Crystal & System & Method & Remark & Result \\
\hline
substitutional Sb on the Si site at the Σ3 (112)[1$\bar{1}$0] symmetric tilt grain boundary in CoSi$_{2}$ (fluorite structure) & 1 solute atom per 1.04 nm² & r2SCAN & not checked against measurements & segregation energy from a substitutional site in bulk CoSi2 (negative if bound) (most stable site) -0.68 eV \\
Al substituting for Co at the coincidence interface of Si-terminated CoSi2(111) with N-terminated WC-type TaN(0001) & substitutional solute on the Co sublattice at 1.0 Å from the interfacial plane, 0.86 nm² per solute, 7:12 supercell matching, rotation 10.9°, in-plane strain in TaN of -2.2% and -2.2% & r2SCAN & not checked against measurements; an idealized interface, with no sites tried inside the TaN; a lower structure may exist; the clean interface may be only metastable & segregation energy from a substitutional site in bulk CoSi2 (negative if bound) -2.28 eV \\